First-principles data

Formula  Space group  System  Method  Remark  Result
Al8PAs4Sb3  R3m, rhombohedral  same cell size and shape as Ga8PAs4Sb3  PBEsol  -  harmonic average of the effective mass of holes over crystal directions 0.285 m₀
C2H8IN  C2/m, monoclinic  pressure: 3 GPa  mTASK  doubtful  harmonic average of the effective mass of holes over crystal directions 3.078 m₀
H2CdF4  C2/m  at 7.5 GPa  r2SCAN  -  harmonic average of the effective mass of holes over crystal directions 2.816 m₀
SrLi2GeSe4  I-42m, tetragonal  pressure: 1 GPa  AM05  -  harmonic average of the effective mass of holes over crystal directions 0.611 m₀
SiO2  Cc, monoclinic  +1.5% biaxial strain parallel to (001)  r2SCAN  doubtful  harmonic average of the effective mass of holes over crystal directions 2.156 m₀
ordered Si0.5Ge0.375Sn0.125  Pmm2, orthorhombic  +1.5% biaxial strain parallel to (010)  PBEsol  doubtful: the gap is so narrow that the bands may be inverted  harmonic average of the effective mass of holes over crystal directions 0.113 m₀
delafossite ScCuO2  R-3m, rhombohedral  -  r2SCAN  doubtful  harmonic average of the effective mass of holes over crystal directions 0.970 m₀
AlScIn2O6  C2/m, monoclinic  -  r2SCAN  -  harmonic average of the effective mass of holes over crystal directions 1.391 m₀
Sc2NaRbS4  P-6m2, hexagonal  -  TM  -  harmonic average of the effective mass of holes over crystal directions 0.595 m₀
C10H3Br2Cl2IN2  P1  -  PBEsol+D3(BJ)  doubtful  harmonic average of the effective mass of holes over crystal directions 8.785 m₀
SnCl2F  I4/mmm, tetragonal  pressure: 6 GPa  GLLB-SC  doubtful  harmonic average of the effective mass of holes over crystal directions 0.453 m₀
Sc2Te3  R-3c, rhombohedral  -  r2SCAN  -  harmonic average of the effective mass of holes over crystal directions 0.189 m₀
Sn6H16O4P2  P-1, triclinic  +0.75% biaxial strain parallel to (100)  r²SCAN+D3(BJ)  -  harmonic average of the effective mass of holes over crystal directions 1.403 m₀; ΔE vs. the undeformed cell 0.080 meV per atom; mean in-plane stress (negative in compression) 0.190 GPa
Li5AsO5  C2/m  -  PBEsol  doubtful  harmonic average of the effective mass of holes over crystal directions 1.826 m₀
Cd5ZnSSe5  P3m1  -3% biaxial strain in the (0001) plane, other dimensions held  PBEsol  -  harmonic average of the effective mass of holes over crystal directions 0.190 m₀; mean in-plane stress (negative in compression) -4.006 GPa
CuSiO3  Pmma  -  rev-vdW-DF2  not the ground state; doubtful: the gap is so narrow that the bands may be inverted  harmonic average of the effective mass of holes over crystal directions 2.322 m₀
Al5GaP4Sb2  Cm, monoclinic  same cell size and shape as GaAl5P4As2  rSCAN  -  harmonic average of the effective mass of holes over crystal directions 0.339 m₀
CO2  C2/c, monoclinic  pressure: 6 GPa  EV93  -  harmonic average of the effective mass of holes over crystal directions 2.724 m₀
Al4CO4  Cmc2_1, orthorhombic  uniaxial strain ∥ [001]: +1%  PBEsol  doubtful  harmonic average of the effective mass of holes over crystal directions 6.233 m₀
BiAs3Se6  P21/m  +1.5% biaxial strain in the (001) plane, other dimensions held  r2SCAN  -  harmonic average of the effective mass of holes over crystal directions 0.696 m₀; ΔE vs. the undeformed cell 2.862 meV per atom; mean in-plane stress (negative in compression) 1.153 GPa
TlY2CsTe4  P-6m2, hexagonal  -1.2% biaxial strain parallel to (0001)  r2SCAN  -  harmonic average of the effective mass of holes over crystal directions 0.595 m₀; ΔE vs. the undeformed cell 2.068 meV per atom; mean in-plane stress (negative in compression) -0.725 GPa
ordered Al0.625Ga0.375N  C222, orthorhombic  uniaxial strain ∥ [100]: -1.5%  r2SCAN  doubtful  harmonic average of the effective mass of holes over crystal directions 0.568 m₀
AgFeBr2I2  C2  -  HSE06  -  harmonic average of the effective mass of holes over crystal directions 1.496 m₀; maximum atom-resolved spin moment 3.948 Bohr magnetons
tetragonal NbYO4  I4_1/a, tetragonal  +2% biaxial strain parallel to (001), zero out-of-plane strain  r2SCAN  doubtful  harmonic average of the effective mass of holes over crystal directions 2.233 m₀
Nb2O5  C2/m, monoclinic  +2.25% shear deformation between [100] and [010]  PBEsol  -  harmonic average of the effective mass of holes over crystal directions 1.169 m₀; ΔE vs. the undeformed cell 0.981 meV per atom; shearing stress 0.797 GPa
AgBaPSe4  I-4, tetragonal  same cell size and shape as BaAgPS4  r2SCAN  doubtful: it relaxed to a cell whose proportions differ from the given one's by over 8%  harmonic average of the effective mass of holes over crystal directions 2.820 m₀; median optical transition energy 5.168 eV
SnSi3O8  C2  -  N12  doubtful  harmonic average of the effective mass of holes over crystal directions 3.290 m₀
CrAgP2S6  P2/c, monoclinic  uniaxial strain ∥ [001]: -1.2%  r²SCAN+rVV10  not the ground state  harmonic average of the effective mass of holes over crystal directions 1.893 m₀; maximum atom-resolved spin moment 3.012 Bohr magnetons; ΔE vs. the undeformed cell 0.980 meV per atom; applied uniaxial stress (σ > 0 for tension) -1.239 GPa
CSe2  Pbcn, orthorhombic  -  GLLB-SC  doubtful  harmonic average of the effective mass of holes over crystal directions 1.087 m₀
Zn2Si2P3Bi  C2, monoclinic  -  r2SCAN  -  harmonic average of the effective mass of holes over crystal directions 0.217 m₀
Ca3MgC4N8  R-3m  -  PBEsol  -  harmonic average of the effective mass of holes over crystal directions 0.881 m₀; Hill shear modulus 21.86 GPa; Hill Young's modulus EH 60.06 GPa; elastic constant C11 110.7 GPa; elastic constant C12 39.32 GPa
delafossite CuLaO2  R-3m, rhombohedral  +1.6% biaxial strain parallel to (10-10), zero out-of-plane strain  HSE06  doubtful  harmonic average of the effective mass of holes over crystal directions 2.764 m₀